With DFT-HSE06, we obtain for In2AlAs2Sb (space group I-4m2) a lattice parameter a of 4.320 angstrom, a unit-cell parameter c of 18.29 angstrom, a ρ of 5.139 g/cm^3, a nearest-neighbor distance averaged over all atoms of 2.605 angstrom and a shortest interatomic distance d_min of 2.516 angstrom.
With DFT-HSE06, we obtain for BaInSnH (space group P3m1) a lattice parameter a of 4.767 angstrom, a unit-cell parameter c of 5.434 angstrom, a ρ of 5.774 g/cm^3, a nearest-neighbor distance averaged over all atoms of 2.374 angstrom and an average In nearest-neighbor distance of 1.932 angstrom.
With DFT-r2SCAN, we obtain for ordered Cd0.75Zn0.25S (space group R3m) a lattice parameter a of 4.059 angstrom and a unit-cell parameter c of 40.17 angstrom.
Calculations on Zr2V3Ir (space group P6_3/mmc) with DFT-r2SCAN yield a lattice parameter a of 5.194 angstrom, a unit-cell parameter c of 8.476 angstrom, a ρ of 8.847 g/cm^3, a nearest-neighbor distance averaged over all atoms of 2.709 angstrom and a shortest interatomic distance d_min of 2.545 angstrom.
Calculations on a (010) film of RuSnSe (film thickness ~9 Å, plane indexed on the ordered lattice) with DFT-PBEsol yield a lattice parameter a of 6.426 angstrom, a b of 6.432 angstrom, a nearest-neighbor distance averaged over all atoms of 2.447 angstrom and a thickness d from the bottommost to the topmost atom of 8.231 angstrom.
Calculations on C replacing O (4-fold site) in bridgmanite (MgSiO3) (space group Pnma) (substituted fraction x = 1/24) with DFT-HSE06 yield a lattice parameter a of 4.935 angstrom, a b of 6.973 angstrom, a unit-cell parameter c of 4.779 angstrom, an average of the 4 shortest interatomic distances from the doping site of 2.043 angstrom and a relative change in mean atomic volume of 1.733 %.
With DFT-r2SCAN, we obtain for B replacing C in V3Al2C (space group P4_132) (substituted fraction x = 1/4) a lattice parameter a of 6.664 angstrom, an average of the 6 shortest interatomic distances from the doping site of 2.141 angstrom and a relative change in mean atomic volume of 1.109 %.
With DFT-r2SCAN, we obtain for Ga replacing In in MgAgCuIn (space group F-43m) (substituted fraction x = 1/8) a lattice parameter a of 6.482 angstrom, an average of the 8 shortest interatomic distances from the doping site of 2.680 angstrom and a relative change in mean atomic volume of -1.215 %.
With r2SCAN+D3(BJ), we obtain for Bi replacing Hf (site 1 of 2) in Hf4TaSe10 (space group P-3m1) (6.25% Bi substitution) a lattice parameter a of 3.719 angstrom, a unit-cell parameter c of 31.04 angstrom, an average of the 6 shortest interatomic distances from the doping site of 2.796 angstrom and a relative change in mean atomic volume of 0.929 %.
Calculations on In4PAs2Sb (space group I-4) with DFT-r2SCAN yield a lattice parameter a of 6.170 angstrom and a unit-cell parameter c of 12.32 angstrom.
With rev-vdW-DF2, we obtain for Sc replacing Ti in 1T-TiSe2 (substituted fraction x = 1/9) a lattice parameter a of 3.555 angstrom, a unit-cell parameter c of 5.949 angstrom, an average of the 6 shortest interatomic distances from the doping site of 2.649 angstrom and a relative change in mean atomic volume of 1.272 %.
With DFT-r2SCAN, we obtain for Pb replacing Cu in 2H delafossite CuAlO2 (substituted fraction x = 1/8) a lattice parameter a of 2.850 angstrom, a unit-cell parameter c of 11.62 angstrom, an average of the 2 shortest interatomic distances from the doping site of 2.217 angstrom and a relative change in mean atomic volume of 3.277 %.